LAK on r2SCAN geometries predicts that a Ga atom (bonded to 5 O; 3.48 Å from the defect) at an O vacancy with one H 3.0 Å away (charge +1; as H on metal; the missing O was bonded to 2 In and 2 Ga; the metals nearest to the vacant site are In at 2.2 Å, Ga at 2.4 Å, Ga at 2.4 Å, In at 2.8 Å and Ga at 3.4 Å) in indium gallium oxide (amorphous, 1 In per 1 Ga) (remark: such values missed their lab check; a learned potential made the glass) has a ⁷¹Ga C_Q of 28.3 MHz.
DFT (r2SCAN) gives a freestanding 0.73-nm-thick (001)-oriented thin film of hafnium disilicide (Cmcm) (thickness of 4 atomic planes) an optimized spacing between layers 1 and 2, counted from the top surface of 1.761 angstrom, an optimized spacing between layers 2 and 3, counted from the top surface of 1.899 angstrom and an optimized spacing between layers 3 and 4, counted from the top surface of 1.761 angstrom.
transition-state theory on HSE06-D3(BJ)//r2SCAN+rVV10 predicts that the reaction Fe(CO)5 → Fe(CO)4* + CO (neutral ligand's displacement) on α-Al₂O₃(0001), hydroxylated, 15.3 bridging OH groups/nm² (cell cross-section 1.37 nm² parallel to the surface) (remark: not checked against measurements) has a log10(k/s⁻¹) from the adsorbed state at 300 °C of -1.7 and a log10(k/s⁻¹) from the adsorbed state at 400 °C of 0.6.
hybrid DFT (HSE06) predicts that a Si dangling bond (backed by two N and one O) with added F near the interface of Si2N2O on Si(001) (3.5 Å into the amorphous Si2N2O from interface 1) (remark: one site in one model) has a total spin magnetic moment (q = 0) of 0.00 Bohr magnetons, a nearest-neighbor distance of the F atom, to Si, charge state 0 of 1.563 angstrom and a partial charge of the fluorine atom from intrinsic atomic orbitals, charge state 0 of -0.52 e.